First-principles data

| crystal | symmetry | functional | electron effective mass for density of states calculations [m_e] | NC (300 K) [per cm³] | energy separation to the next conduction band of the same spin [eV] | hole eff. mass [m_e] | hole density-of-states effective mass [m_e] | effective density of states for holes at T = 300 K [per cm³] |
|---|---|---|---|---|---|---|---|---|
| BaAuF6 | P-1 | DFT-r2SCAN | 20 | 2.2e+21 | 0.02 | 33 | 23 | 2.7e+21 |